Relaxed structures from a DFT study of an adatom of Y on free-standing monolayer 1T-PtSe2

They can include metastable forms and reference structures, such as a clean host or a free molecule. Learned potentials proposed many of the starting structures, and made any amorphous part.

A slab (Pt25Se50Y, charge +2, net moment 1 μB), relaxed in r2SCAN+rVV10:
76
Lattice="18.4222 0 0 -9.2111 15.9541 0 0 0 19" pbc="T T F"
Se 7.382 4.262 7.412
Se 5.546 7.479 7.421
Se 5.501 1.035 7.492
Se 9.241 1.029 7.531
Se 3.668 4.243 7.454
Se 0.072 4.297 7.524
Se 1.825 7.464 7.477
Se 9.251 7.461 7.465
Se -0.014 10.638 7.541
Se 3.685 10.674 7.509
Se 11.066 10.677 7.545
Se -1.851 13.808 7.542
Se 11.147 4.22 7.561
Se -1.859 7.419 7.586
Se 12.939 7.426 7.565
Se -3.684 10.633 7.556
Se 7.38 10.727 7.55
Se -5.549 13.825 7.577
Se 1.845 13.833 7.603
Se 1.752 1.016 7.652
Se 5.53 13.934 7.728
Se 9.194 13.926 7.714
Se 12.954 1.008 7.78
Se 14.787 4.162 7.789
Se 16.505 1.078 7.924
Pt 1.912 3.233 8.847
Pt 5.543 3.202 8.761
Pt 9.198 3.194 8.796
Pt 3.711 6.401 8.752
Pt 7.382 6.391 8.751
Pt 11.06 6.381 8.845
Pt 1.845 9.575 8.832
Pt 5.536 9.576 8.804
Pt 9.217 9.574 8.826
Pt -1.855 15.951 8.836
Pt 3.687 0.002 8.889
Pt 0.026 6.394 8.87
Pt -5.526 9.572 8.872
Pt -1.845 9.568 8.88
Pt 3.664 12.748 8.93
Pt -7.367 12.767 8.931
Pt -3.689 12.759 8.88
Pt -0.017 12.752 8.884
Pt 12.848 3.184 9.039
Pt -3.681 6.38 8.957
Pt 7.365 12.739 8.962
Pt 1.806 15.936 8.964
Pt 0.006 0.013 9.146
Pt -1.786 3.236 9.121
Pt 5.456 15.919 9.247
Se 7.354 2.158 10.108
Se 5.552 5.334 10.071
Se 9.179 5.322 10.115
Se 1.924 5.364 10.144
Se 3.715 8.493 10.104
Se 7.371 8.484 10.119
Se 3.754 2.162 10.169
Se -3.694 8.53 10.219
Se 0.025 8.517 10.186
Se 11.028 8.5 10.157
Se 5.51 11.636 10.228
Se 9.22 11.645 10.236
Se -5.525 11.685 10.211
Se -1.853 11.692 10.203
Se 1.822 11.662 10.203
Se -3.677 14.905 10.184
Se -0.065 14.881 10.215
Se 10.915 2.144 10.255
Se -1.791 5.399 10.31
Se 12.85 5.359 10.27
Se -7.288 14.87 10.322
Se 0.191 2.268 10.399
Se 3.549 14.783 10.386
Se 7.393 14.762 10.548
Se 14.145 1.952 10.808
Y 16.508 1.249 11.588

A slab (Pt25Se50Y, charge +2, net moment 1 μB), relaxed in r2SCAN+rVV10:
76
Lattice="18.4222 0 0 -9.2111 15.9541 0 0 0 19" pbc="T T F"
Se 9.212 7.435 7.341
Se 9.212 1.046 7.386
Se 7.338 4.227 7.373
Se 11.087 4.227 7.373
Se 5.512 7.44 7.371
Se 12.912 7.44 7.371
Se -3.675 10.647 7.421
Se 0.001 10.64 7.438
Se 3.677 10.647 7.421
Se 7.358 10.662 7.41
Se 11.066 10.662 7.41
Se 9.212 13.677 7.398
Se -1.851 13.822 7.422
Se 1.853 13.822 7.422
Se 5.469 1.042 7.462
Se 12.955 1.042 7.462
Se 3.603 4.208 7.496
Se 14.821 4.208 7.496
Se -1.816 7.442 7.461
Se 1.818 7.442 7.461
Se -5.547 13.847 7.47
Se 5.549 13.847 7.47
Se 1.781 1.104 7.607
Se 16.643 1.104 7.607
Se 0.001 4.247 7.599
Pt 7.37 0.003 8.734
Pt 11.054 0.003 8.734
Pt 9.212 3.186 8.691
Pt 7.369 6.37 8.681
Pt 11.055 6.37 8.681
Pt 9.212 9.544 8.687
Pt 5.526 9.561 8.718
Pt 12.898 9.561 8.718
Pt 0.001 12.77 8.749
Pt 3.695 0.02 8.837
Pt 14.73 0.02 8.837
Pt 5.524 3.19 8.756
Pt 12.9 3.19 8.756
Pt -3.686 6.391 8.751
Pt 0.001 6.41 8.844
Pt 3.687 6.391 8.751
Pt -1.842 9.584 8.763
Pt 1.843 9.584 8.763
Pt 7.377 12.707 8.784
Pt 11.047 12.707 8.784
Pt -3.684 12.765 8.763
Pt 3.686 12.765 8.762
Pt 9.212 15.897 8.849
Pt -1.846 3.229 8.949
Pt 1.848 3.229 8.949
Se 7.39 2.143 10.045
Se 11.035 2.143 10.045
Se 5.554 5.33 10.049
Se 9.212 5.314 10.005
Se 12.87 5.33 10.049
Se 7.382 8.48 10.014
Se 11.042 8.48 10.014
Se -3.705 8.513 10.06
Se 3.707 8.513 10.06
Se 0.001 8.557 10.116
Se 9.212 11.618 10.091
Se -5.512 11.664 10.091
Se -1.842 11.712 10.079
Se 1.844 11.712 10.079
Se 5.514 11.664 10.091
Se -3.652 14.89 10.1
Se 0.001 14.912 10.052
Se 3.654 14.89 10.1
Se 3.738 2.137 10.185
Se 14.686 2.137 10.185
Se -1.889 5.405 10.174
Se 1.891 5.405 10.174
Se -7.319 14.829 10.212
Se 7.32 14.829 10.212
Se 0.001 2.649 10.639
Y 0.001 0.197 11.659

A slab (Pt25Se50Y, charge +2, net moment 1 μB), relaxed in r2SCAN+rVV10:
76
Lattice="18.4222 0 0 -9.2111 15.9541 0 0 0 19" pbc="T T F"
Se 7.329 4.257 7.421
Se 9.197 7.455 7.411
Se 5.492 1.048 7.508
Se 9.203 1.042 7.477
Se 12.821 1.107 7.524
Se 3.599 4.221 7.549
Se 11.07 4.249 7.454
Se 1.8 7.438 7.544
Se 12.932 7.44 7.491
Se 5.492 7.475 7.464
Se -3.665 10.641 7.541
Se 11.067 10.682 7.53
Se -1.838 13.817 7.54
Se -1.831 7.429 7.576
Se 0.001 10.64 7.555
Se 3.678 10.685 7.563
Se 7.351 10.737 7.56
Se -5.535 13.829 7.602
Se 1.872 13.829 7.585
Se 1.747 1.015 7.726
Se -0.077 4.193 7.712
Se 14.823 4.203 7.651
Se 5.581 13.917 7.787
Se 9.228 13.907 7.777
Se 16.604 0.994 7.921
Pt 7.364 0.004 8.831
Pt 5.517 3.2 8.803
Pt 9.18 3.206 8.752
Pt 12.823 3.232 8.848
Pt 3.679 6.388 8.825
Pt 7.353 6.391 8.751
Pt 11.034 6.393 8.761
Pt -5.519 9.566 8.835
Pt 5.523 9.581 8.844
Pt 9.213 9.562 8.796
Pt 11.029 0.019 8.871
Pt -3.688 6.385 8.889
Pt -0.005 6.384 8.93
Pt -1.837 9.573 8.879
Pt 1.841 9.576 8.87
Pt -3.668 12.756 8.883
Pt 0.004 12.766 8.879
Pt -5.504 15.947 8.929
Pt 1.864 3.202 8.961
Pt -7.336 12.744 8.963
Pt 7.397 12.728 9.037
Pt 3.683 12.77 8.955
Pt 14.671 0.028 9.118
Pt 16.565 3.192 9.143
Pt -9.147 15.913 9.244
Se 7.366 2.164 10.103
Se 10.972 2.177 10.145
Se 5.546 5.334 10.118
Se 9.184 5.335 10.071
Se 7.38 8.482 10.114
Se 11.033 8.483 10.107
Se 3.747 2.147 10.227
Se 1.884 5.355 10.235
Se 12.83 5.363 10.169
Se -3.702 8.511 10.183
Se 0.011 8.52 10.21
Se 3.704 8.494 10.156
Se -5.487 11.651 10.213
Se -1.831 11.697 10.201
Se 1.827 11.684 10.217
Se -3.643 14.894 10.202
Se -0.021 14.91 10.185
Se -1.866 5.401 10.321
Se 5.513 11.643 10.269
Se 9.264 11.574 10.253
Se 3.59 14.897 10.308
Se 14.521 2.224 10.397
Se -7.21 14.83 10.384
Se 0.099 2.214 10.544
Se 7.814 14.469 10.805
Y 16.455 0.912 11.589

A slab (Pt25Se50Y, net moment 1 μB), relaxed in r2SCAN+rVV10:
76
Lattice="18.4222 0 0 -9.2111 15.9541 0 0 0 19" pbc="T T F"
Se 2.064 1.175 7.285
Se 12.68 1.175 7.29
Se 5.56 1.037 7.426
Se 9.183 1.038 7.426
Se -0.007 4.239 7.416
Se 14.744 4.241 7.415
Se 3.695 4.263 7.396
Se 7.37 4.258 7.378
Se 11.043 4.266 7.397
Se 5.537 7.45 7.4
Se -1.843 7.45 7.421
Se 1.843 7.456 7.424
Se 9.202 7.45 7.401
Se 12.895 7.459 7.425
Se 16.578 0.99 7.508
Se -3.69 10.64 7.463
Se 0.006 10.64 7.463
Se 3.693 10.663 7.531
Se 11.044 10.665 7.532
Se -5.576 13.806 7.518
Se -1.841 13.821 7.472
Se 1.893 13.805 7.519
Se 7.368 10.758 7.607
Se 5.648 13.773 7.794
Se 9.088 13.774 7.797
Pt 1.892 3.216 8.716
Pt 5.541 3.191 8.714
Pt 9.199 3.192 8.715
Pt 12.846 3.218 8.717
Pt 0 6.376 8.738
Pt 3.691 6.381 8.729
Pt 7.369 6.375 8.727
Pt 11.046 6.384 8.731
Pt 14.737 6.377 8.738
Pt 0.099 0.024 8.776
Pt 3.696 0.01 8.775
Pt 11.047 0.01 8.776
Pt 14.639 0.021 8.778
Pt 16.579 3.185 8.762
Pt -5.52 9.564 8.794
Pt -1.842 9.567 8.77
Pt 1.835 9.561 8.793
Pt 5.515 9.55 8.82
Pt 9.221 9.552 8.821
Pt -3.687 12.758 8.8
Pt 0.005 12.757 8.801
Pt -1.839 15.944 8.791
Pt 3.688 12.736 8.93
Pt 11.051 12.739 8.931
Pt 7.368 12.649 9.265
Se 5.531 5.311 10.046
Se 9.207 5.312 10.048
Se 7.37 2.145 10.062
Se 0.048 2.193 10.11
Se 3.712 2.153 10.059
Se 11.027 2.153 10.061
Se 14.688 2.192 10.11
Se -1.842 5.322 10.062
Se 1.85 5.33 10.067
Se 12.888 5.331 10.067
Se -3.674 8.482 10.087
Se -0.01 8.481 10.086
Se 3.672 8.463 10.099
Se 7.369 8.457 10.107
Se 11.065 8.466 10.1
Se -1.841 11.688 10.107
Se -3.685 14.885 10.13
Se 0.007 14.884 10.13
Se -5.478 11.665 10.161
Se 1.794 11.662 10.161
Se -7.343 14.935 10.164
Se 3.662 14.929 10.169
Se 5.408 11.532 10.321
Se 9.329 11.534 10.321
Y 7.369 15.945 10.645
Se 7.37 13.587 11.715

A slab (Pt25Se50Y, net moment 1 μB), relaxed in r2SCAN+rVV10:
76
Lattice="18.4222 0 0 -9.2111 15.9541 0 0 0 19" pbc="T T F"
Se 12.658 1.198 7.624
Se 10.978 4.285 7.629
Se 9.163 1.038 7.733
Se 7.273 4.287 7.708
Se 9.128 7.47 7.682
Se 12.904 7.464 7.712
Se 5.496 1.05 7.843
Se 14.662 4.3 7.752
Se -3.634 10.624 7.823
Se 11.065 10.659 7.826
Se -1.806 13.805 7.842
Se -1.782 7.407 7.874
Se 1.82 7.42 7.949
Se 5.448 7.486 7.86
Se 0.049 10.622 7.881
Se 7.333 10.75 7.948
Se -5.499 13.812 7.942
Se 1.919 13.812 7.905
Se 3.558 4.218 7.962
Se 3.708 10.69 7.965
Se 1.802 1.007 8.169
Se -0.029 4.123 8.186
Se 9.258 13.856 8.178
Se 5.661 13.943 8.265
Se 16.709 0.976 8.43
Pt 9.151 3.213 8.988
Pt 12.75 3.287 9.003
Pt 11.004 6.405 8.978
Pt 11.02 0.034 9.12
Pt 5.522 3.19 9.149
Pt 7.332 6.394 9.078
Pt 14.71 6.392 9.107
Pt -5.5 9.548 9.106
Pt 9.221 9.547 9.114
Pt -1.831 15.948 9.134
Pt 3.668 6.376 9.248
Pt -1.812 9.555 9.176
Pt 1.859 9.575 9.246
Pt -3.622 12.728 9.191
Pt 0.038 12.76 9.188
Pt -0.003 6.365 9.305
Pt 5.528 9.587 9.25
Pt -7.275 12.688 9.309
Pt 3.714 12.793 9.335
Pt -5.44 15.91 9.309
Pt 14.634 0.094 9.449
Pt 16.484 3.247 9.439
Pt 1.882 3.147 9.465
Pt 7.462 12.705 9.496
Pt -8.99 15.809 9.713
Se 10.955 2.199 10.347
Se 9.196 5.328 10.321
Se 7.398 2.149 10.401
Se 12.797 5.395 10.37
Se 11.061 8.462 10.38
Se 5.565 5.312 10.486
Se -3.689 8.492 10.451
Se 7.408 8.471 10.469
Se -5.412 11.594 10.53
Se -1.795 11.673 10.503
Se -3.572 14.838 10.548
Se 0.002 14.907 10.483
Se 3.844 2.103 10.628
Se 14.387 2.364 10.593
Se -1.945 5.409 10.587
Se 0.001 8.524 10.555
Se 3.703 8.499 10.567
Se 9.353 11.502 10.619
Se 1.834 11.701 10.566
Se 3.553 14.974 10.592
Se 1.864 5.347 10.668
Se 5.525 11.653 10.685
Se -7.067 14.709 10.773
Se 0.588 1.884 11.243
Se 8.093 14.31 11.322
Y 16.473 0.901 11.376

A slab (Pt25Se50Y, net moment 3 μB), relaxed in r2SCAN+rVV10:
76
Lattice="18.4222 0 0 -9.2111 15.9541 0 0 0 19" pbc="T T F"
Se 5.484 1.071 7.745
Se 9.199 1.053 7.726
Se 7.328 4.262 7.657
Se 9.23 7.412 7.656
Se 12.916 7.412 7.745
Se 1.835 7.47 7.723
Se 5.551 7.485 7.655
Se -3.679 10.637 7.738
Se 0.002 10.65 7.739
Se 11.073 10.638 7.721
Se 3.708 10.679 7.744
Se -1.849 13.83 7.739
Se 3.626 4.217 7.763
Se 11.122 4.228 7.767
Se -1.847 7.429 7.803
Se 7.362 10.714 7.762
Se -5.544 13.848 7.802
Se 1.864 13.84 7.805
Se 12.817 1.116 7.88
Se 0.082 4.307 7.876
Se 9.21 13.74 7.873
Se 1.706 1.068 8.056
Se 14.808 4.144 8.058
Se 5.592 13.952 8.056
Se 16.58 1.07 8.461
Pt 9.176 3.199 9.01
Pt 3.706 6.417 9.007
Pt 7.369 6.387 8.989
Pt 9.226 9.544 9.006
Pt 5.538 9.583 9.049
Pt 7.348 0.006 9.055
Pt 10.993 0.002 9.144
Pt 5.517 3.204 9.051
Pt 0.028 6.442 9.14
Pt 11.052 6.375 9.052
Pt -5.516 9.56 9.053
Pt -1.839 9.588 9.077
Pt 1.853 9.597 9.054
Pt -7.337 12.718 9.138
Pt -3.678 12.761 9.077
Pt -0.01 12.767 9.078
Pt 3.699 0.001 9.163
Pt -3.688 6.403 9.164
Pt 3.673 12.758 9.164
Pt 12.827 3.19 9.262
Pt 1.873 3.261 9.258
Pt 7.409 12.711 9.255
Pt -1.772 3.362 9.505
Pt -9.104 15.818 9.502
Pt 5.351 15.936 9.507
Se 9.179 5.32 10.338
Se 5.539 5.354 10.336
Se 3.706 8.517 10.349
Se 7.389 8.489 10.335
Se 11.045 8.495 10.35
Se 7.356 2.15 10.352
Se 1.937 5.458 10.446
Se -3.688 8.556 10.415
Se 0.021 8.579 10.416
Se 9.28 11.558 10.445
Se -5.483 11.655 10.414
Se -1.843 11.705 10.394
Se 1.809 11.681 10.415
Se -3.648 14.879 10.415
Se -0.066 14.882 10.418
Se 3.753 2.142 10.486
Se 10.891 2.147 10.45
Se 12.853 5.379 10.488
Se 5.502 11.64 10.485
Se -1.824 5.542 10.579
Se -7.191 14.773 10.577
Se 3.489 14.801 10.581
Se 0.164 2.83 11.05
Se 7.886 14.409 11.045
Se 14.056 1.925 11.052
Y 16.583 1.071 11.345

A slab (Pt25Se50Y, net moment 1 μB), relaxed in r2SCAN+rVV10:
76
Lattice="18.4222 0 0 -9.2111 15.9541 0 0 0 19" pbc="T T F"
Se 12.677 1.183 7.506
Se 7.315 4.271 7.518
Se 11.03 4.27 7.5
Se 9.183 7.453 7.501
Se 9.179 1.033 7.583
Se 5.486 1.054 7.629
Se 3.743 4.317 7.579
Se 12.944 7.439 7.587
Se 5.497 7.505 7.613
Se 14.832 4.2 7.75
Se -1.808 7.422 7.696
Se 1.819 7.439 7.695
Se -3.64 10.633 7.661
Se 0.031 10.637 7.692
Se 7.353 10.735 7.725
Se 11.086 10.675 7.667
Se -5.526 13.812 7.75
Se -1.821 13.811 7.666
Se 1.91 13.824 7.745
Se 3.711 10.706 7.761
Se 1.712 1 7.918
Se -0.075 4.152 7.887
Se 9.25 13.871 7.991
Se 5.649 13.938 8.082
Se 16.619 0.956 8.163
Pt 9.169 3.209 8.833
Pt 11.032 6.392 8.838
Pt 7.36 0.003 8.949
Pt 5.52 3.205 8.917
Pt 12.778 3.266 8.895
Pt 7.355 6.392 8.865
Pt 9.237 9.538 8.919
Pt 11.011 0.031 8.986
Pt -3.675 6.378 8.992
Pt 3.694 6.392 8.965
Pt -5.493 9.551 8.951
Pt -1.814 9.564 9.003
Pt 1.859 9.577 9.026
Pt 5.538 9.586 9.029
Pt -3.644 12.746 9.012
Pt 0.024 12.766 9.014
Pt 1.861 3.181 9.074
Pt 0.008 6.369 9.063
Pt -7.298 12.718 9.136
Pt -5.496 15.939 9.067
Pt 3.71 12.786 9.161
Pt 14.625 0.084 9.286
Pt 16.552 3.182 9.307
Pt 7.458 12.677 9.284
Pt -9.121 15.873 9.478
Se 7.371 2.156 10.219
Se 10.96 2.194 10.219
Se 5.558 5.329 10.239
Se 9.196 5.328 10.153
Se 11.063 8.462 10.219
Se 3.747 2.156 10.328
Se 1.902 5.322 10.34
Se 12.822 5.381 10.253
Se -3.68 8.499 10.295
Se 0.022 8.512 10.342
Se 3.703 8.49 10.333
Se 7.41 8.467 10.252
Se -1.81 11.688 10.328
Se -3.628 14.88 10.335
Se -0.029 14.908 10.318
Se -1.865 5.405 10.437
Se 9.341 11.488 10.425
Se -5.434 11.618 10.355
Se 1.827 11.687 10.375
Se 14.418 2.335 10.483
Se 5.526 11.636 10.491
Se 3.551 14.95 10.462
Se -7.144 14.806 10.555
Se -0.093 2.108 10.861
Se 8.091 14.246 11.111
Y 16.166 0.612 11.5

A slab (Pt25Se50Y, charge +1), relaxed in r2SCAN+rVV10:
76
Lattice="18.4222 0 0 -9.2111 15.9541 0 0 0 19" pbc="T T F"
Se 9.164 7.441 7.547
Se 9.176 1.027 7.64
Se 12.695 1.171 7.578
Se 7.285 4.256 7.59
Se 11.028 4.253 7.555
Se 12.939 7.432 7.623
Se 5.491 1.052 7.696
Se 5.469 7.483 7.683
Se -3.637 10.632 7.705
Se 11.08 10.669 7.697
Se -1.816 13.812 7.726
Se 3.58 4.214 7.781
Se 14.832 4.199 7.804
Se -1.801 7.424 7.75
Se 1.815 7.439 7.768
Se 0.034 10.638 7.755
Se 3.702 10.705 7.818
Se 7.338 10.736 7.775
Se -5.517 13.818 7.794
Se 1.908 13.822 7.809
Se -0.061 4.176 7.94
Se 1.743 1.011 7.961
Se 9.253 13.871 8.029
Se 5.638 13.954 8.145
Se 16.613 0.955 8.229
Pt 9.161 3.205 8.889
Pt 7.343 6.384 8.928
Pt 11.025 6.387 8.878
Pt 7.363 -0.001 9.014
Pt 11.014 0.029 9.047
Pt 5.508 3.192 9.008
Pt 12.786 3.264 8.953
Pt -3.683 6.382 9.036
Pt -5.499 9.547 8.985
Pt 9.229 9.534 8.956
Pt 0.001 6.38 9.137
Pt 3.676 6.383 9.056
Pt -1.819 9.566 9.057
Pt 1.856 9.58 9.096
Pt 5.531 9.58 9.083
Pt -3.643 12.742 9.061
Pt 0.024 12.766 9.078
Pt -5.487 15.931 9.13
Pt 1.852 3.182 9.208
Pt -7.296 12.708 9.167
Pt 3.707 12.786 9.22
Pt 7.458 12.687 9.326
Pt 14.618 0.088 9.373
Pt 16.553 3.2 9.354
Pt -9.094 15.863 9.513
Se 9.194 5.329 10.206
Se 7.375 2.158 10.279
Se 10.96 2.202 10.265
Se 5.554 5.325 10.328
Se 12.815 5.39 10.299
Se -3.692 8.5 10.339
Se 7.41 8.464 10.302
Se 11.055 8.46 10.251
Se 3.755 2.121 10.447
Se 0.011 8.519 10.412
Se 3.708 8.489 10.393
Se -5.441 11.61 10.392
Se -1.817 11.685 10.385
Se 1.828 11.688 10.441
Se -3.628 14.869 10.396
Se -0.028 14.909 10.382
Se 1.876 5.349 10.466
Se -1.882 5.414 10.497
Se 9.342 11.486 10.46
Se 5.537 11.631 10.534
Se 3.541 14.946 10.528
Se 14.434 2.354 10.56
Se -7.137 14.783 10.603
Se 0.077 2.205 10.801
Se 8.108 14.264 11.146
Y 16.308 0.702 11.453

A slab (Pt25Se50Y, charge +1), relaxed in r2SCAN+rVV10:
76
Lattice="18.4222 0 0 -9.2111 15.9541 0 0 0 19" pbc="T T F"
Se 16.296 1.229 7.408
Se 9.19 1.074 7.524
Se 12.878 1.055 7.53
Se 11.01 4.281 7.497
Se 14.737 4.275 7.53
Se 12.877 7.46 7.524
Se 0.012 4.224 7.623
Se 7.308 4.249 7.574
Se -1.831 7.445 7.569
Se 1.846 7.434 7.586
Se 5.513 7.454 7.58
Se 9.186 7.503 7.574
Se 0.012 10.631 7.589
Se 3.697 10.64 7.586
Se -3.673 10.658 7.63
Se -1.854 13.808 7.631
Se 1.849 13.819 7.569
Se 5.56 13.833 7.623
Se 5.438 1.024 7.695
Se 3.64 4.205 7.661
Se 7.391 10.701 7.661
Se 11.044 10.735 7.694
Se -5.515 13.821 7.818
Se 1.844 0.949 7.87
Se 9.312 13.884 7.87
Pt 12.851 3.217 8.812
Pt 11.038 0.011 8.862
Pt 14.655 0.053 8.893
Pt 9.19 3.203 8.855
Pt 16.494 3.238 8.893
Pt 0 6.378 8.913
Pt 3.683 6.379 8.921
Pt 7.357 6.389 8.893
Pt 11.033 6.395 8.855
Pt 14.721 6.392 8.862
Pt -5.513 9.558 8.921
Pt -1.824 9.56 8.916
Pt 1.853 9.567 8.908
Pt 5.53 9.577 8.921
Pt 0.021 12.755 8.916
Pt 3.689 12.767 8.913
Pt -1.821 15.951 8.921
Pt 18.296 0.074 9.022
Pt 1.847 3.183 9.027
Pt 5.516 3.185 8.967
Pt 9.212 9.587 8.967
Pt -3.636 12.737 9.031
Pt 7.38 12.765 9.027
Pt -7.302 12.727 9.183
Pt -5.461 15.916 9.183
Se 7.401 2.134 10.235
Se 11.036 2.153 10.159
Se 14.65 2.179 10.192
Se 5.54 5.332 10.247
Se 9.207 5.321 10.194
Se 12.865 5.322 10.159
Se -1.874 5.361 10.239
Se -3.678 8.485 10.22
Se 0.014 8.499 10.232
Se 3.694 8.504 10.229
Se 7.365 8.492 10.247
Se 11.064 8.48 10.235
Se 1.859 11.694 10.232
Se 0.025 14.899 10.221
Se 3.632 14.898 10.239
Se 1.84 5.352 10.269
Se -1.769 11.659 10.282
Se 5.498 11.686 10.269
Se 3.705 2.165 10.395
Se -0.086 2.253 10.354
Se -5.428 11.572 10.369
Se 9.189 11.665 10.395
Se -3.524 14.87 10.37
Se 7.218 14.904 10.354
Se -6.673 14.49 10.912
Y -8.898 15.775 11.592

A slab (Pt25Se50Y, charge +1, net moment 2 μB), relaxed in r2SCAN+rVV10:
76
Lattice="18.4222 0 0 -9.2111 15.9541 0 0 0 19" pbc="T T F"
Se 5.582 7.446 7.575
Se 3.647 4.19 7.725
Se 7.374 4.221 7.664
Se 9.269 7.402 7.653
Se 1.833 7.467 7.665
Se -3.689 10.649 7.739
Se 11.08 10.638 7.694
Se -0.015 10.659 7.711
Se 3.697 10.669 7.65
Se 7.392 10.67 7.664
Se 5.476 1.042 7.778
Se 9.239 1.034 7.777
Se 11.17 4.19 7.825
Se -1.856 7.438 7.8
Se 12.924 7.41 7.759
Se -1.858 13.834 7.752
Se 9.201 13.755 7.78
Se -5.553 13.863 7.8
Se 1.844 13.854 7.788
Se 0.093 4.321 7.859
Se 5.548 13.942 7.902
Se 12.975 1.02 8.05
Se 1.692 1.067 8.077
Se 14.816 4.154 8.096
Se 16.578 1.171 8.399
Pt 3.724 6.412 8.936
Pt 5.546 9.558 8.942
Pt 5.532 3.192 9.046
Pt 7.39 6.37 8.956
Pt 9.227 9.54 8.973
Pt 1.857 9.596 8.993
Pt 7.353 -0.001 9.082
Pt 9.205 3.182 9.054
Pt 11.07 6.363 9.071
Pt 0.04 6.459 9.117
Pt -5.525 9.57 9.052
Pt -1.843 9.599 9.068
Pt 3.672 12.743 9.086
Pt 7.372 12.684 9.092
Pt 11.053 12.731 9.092
Pt -3.695 12.77 9.081
Pt -0.015 12.765 9.071
Pt 3.672 0.004 9.183
Pt 1.889 3.281 9.245
Pt -3.684 6.42 9.185
Pt 1.81 15.932 9.191
Pt 12.871 3.166 9.335
Pt 9.226 15.843 9.426
Pt -1.746 3.413 9.531
Pt 5.456 15.884 9.506
Se 5.546 5.359 10.292
Se 3.725 8.516 10.263
Se 7.373 8.484 10.276
Se 11.033 8.501 10.342
Se 7.36 2.148 10.376
Se 9.183 5.32 10.352
Se 1.972 5.491 10.402
Se -3.692 8.579 10.42
Se 0.04 8.597 10.385
Se 5.506 11.607 10.37
Se 9.22 11.596 10.375
Se -5.526 11.677 10.398
Se -1.849 11.71 10.392
Se 1.834 11.67 10.366
Se -3.668 14.884 10.426
Se -0.058 14.867 10.433
Se 10.919 2.125 10.512
Se 3.755 2.159 10.49
Se 12.867 5.376 10.52
Se -7.296 14.781 10.549
Se -1.805 5.591 10.598
Se 3.545 14.736 10.578
Se 7.385 14.58 10.737
Se 14.111 1.853 11.114
Se 0.222 2.953 11.078
Y 16.688 1.22 11.425

A slab (Pt25Se50Y, charge +2, net moment 1 μB), relaxed in HSE06:
76
Lattice="18.4601 0 0 -9.23 15.9869 0 0 0 19" pbc="T T F"
Se 9.23 1.045 7.405
Se 7.353 4.236 7.389
Se 11.108 4.236 7.389
Se 9.23 7.449 7.359
Se 5.52 7.456 7.396
Se 12.941 7.456 7.396
Se -3.682 10.668 7.449
Se 3.683 10.668 7.449
Se 7.371 10.682 7.433
Se 11.09 10.682 7.433
Se 9.23 13.689 7.408
Se -1.855 13.848 7.448
Se 1.856 13.848 7.448
Se 5.481 1.043 7.481
Se 12.979 1.043 7.481
Se 3.608 4.218 7.519
Se 14.853 4.218 7.519
Se -1.819 7.457 7.492
Se 1.819 7.457 7.492
Se 0 10.66 7.468
Se -5.558 13.873 7.493
Se 5.559 13.873 7.493
Se 1.795 1.116 7.612
Se 16.666 1.116 7.612
Se 0 4.256 7.628
Pt 7.385 0.003 8.734
Pt 11.076 0.003 8.734
Pt 9.23 3.193 8.685
Pt 7.383 6.382 8.678
Pt 11.078 6.382 8.678
Pt 5.536 9.58 8.723
Pt 9.23 9.559 8.686
Pt 12.924 9.58 8.723
Pt 3.702 0.023 8.834
Pt 14.759 0.023 8.834
Pt 5.537 3.197 8.752
Pt 12.924 3.197 8.752
Pt -3.693 6.403 8.756
Pt 3.694 6.403 8.756
Pt -1.846 9.603 8.771
Pt 1.846 9.603 8.771
Pt 7.393 12.73 8.786
Pt 11.068 12.73 8.787
Pt -3.693 12.791 8.767
Pt 0 12.796 8.755
Pt 3.693 12.791 8.767
Pt 9.231 15.936 8.821
Pt 0 6.423 8.853
Pt -1.852 3.236 8.955
Pt 1.853 3.236 8.955
Se 7.405 2.149 10.019
Se 11.056 2.149 10.019
Se 5.568 5.338 10.026
Se 9.23 5.323 9.978
Se 12.893 5.338 10.026
Se -3.715 8.528 10.044
Se 3.715 8.528 10.044
Se 7.399 8.494 9.992
Se 11.062 8.494 9.992
Se 0 14.944 10.032
Se 0 8.574 10.103
Se 9.23 11.637 10.067
Se -5.526 11.688 10.073
Se -1.847 11.737 10.064
Se 1.847 11.737 10.064
Se 5.527 11.688 10.073
Se -3.663 14.923 10.078
Se 3.663 14.923 10.078
Se 3.75 2.142 10.158
Se 14.711 2.142 10.158
Se -1.893 5.412 10.16
Se 1.894 5.412 10.159
Se -7.353 14.873 10.172
Se 7.354 14.873 10.171
Se 0 2.653 10.631
Y 0 0.198 11.641
